compound  case  theory  remark  (+1/0) charge transition level above the VBM of Al0.25Ga0.75N [eV]
interfacial N dangling bond backed by two Si and one Ga, with H added, in Si3N4 on the polar faces of Al0.25Ga0.75N  1.1 Å into a-Si3N4 from interface 1, where Si3N4 meets the metal-polar (0001) face of Al0.25Ga0.75N  HSE06 hybrid DFT  one site in one model; a metastable level; the glass itself may hold the carrier; a lower structure may be missing; the carrier is trapped on other atoms nearby; this method missed its lab check  0.77